First-principles data

one Zr atom on free-standing monolayer 1T-SnS2 with two S vacancies, one in each face and as close as they can be (where it lands, in a periodic sheet of 46 atoms) was studied in HSE06+rVV10 on r2SCAN+rVV10 geometries, where its top filled electronic level, measured from the vacuum level on the side where the atom sits equals -6.27 eV and its E_LUMO − E_vac (atom side) equals -4.65 eV.

a single Cr adatom on free-standing pristine monolayer 1H-MoS2 under 6% biaxial tensile strain (relaxed adsorbed position, 81 atoms per periodic cell of the sheet) was studied in r2SCAN+rVV10 (remark: the spin state depends on the k-mesh), where its top filled electronic level, measured from the vacuum level on the side where the atom sits equals -5.04 eV and its E_LUMO − E_vac (atom side) equals -4.88 eV.

Within r2SCAN+rVV10, single Zr atom on freestanding 1H-MoSe2 monolayer with one Se vacancy in the top Se layer (adsorbed from above, 80-atom sheet supercell) is found to have a top filled electronic level, measured from the vacuum level on the side where the atom sits of -5.15 eV and an E_LUMO − E_vac (atom side) of -3.78 eV.

one Mg atom on free-standing monolayer 1H-MoTe2 with O in place of one Te of the upper face (where it lands from above, in a periodic sheet of 63 atoms) was studied in HSE06+rVV10 on r2SCAN+rVV10 geometries, where its top filled electronic level, measured from the vacuum level on the side where the atom sits equals -4.53 eV and its E_LUMO − E_vac (atom side) equals -3.85 eV.